DFT results

* 2H-WSe₂ in #194, H-vacancy pair (Hᵢ–Vac_W): HSE06 (remark: at or just beyond a band edge in HSE06) charge-state transition level (2-/3-) referenced to the VBM 1.50 eV, charge-state transition level (2-/3-) under the CBM -0.05 eV
* AuAlTe₂ in #84, H at an interstitial site: r²SCAN+rVV10 with HSE06 band edges charge-state transition level (+/0) referenced to the VBM 1.16 eV, donor ionization energy (+/0) 1.26 eV, acceptor ionization energy (0/-) 1.22 eV, charge-state transition level (0/-) under the CBM 1.21 eV
* scheelite-type CaMoO₄, Mo on the Ca site: r²SCAN with HSE06 band edges (remark: further charges may be stable) charge-state transition level (+/0) referenced to the VBM 3.99 eV, donor ionization energy (+/0) 0.89 eV
* MgSiP₂ in #33, As on the Si site: HSE06 charge-state transition level (+/0) referenced to the VBM 1.56 eV, donor ionization energy (+/0) 0.98 eV, acceptor ionization energy (0/-) 1.95 eV, charge-state transition level (0/-) under the CBM 0.60 eV